formula	symmetry	system	functional	ΔE vs. the undeformed cell [meV per atom]	τ [GPa]
AlB4N4P	R3m, no. 160	shear strain of +3.6% between the [11-20] and [1-100] directions	HISS	6.755	7.690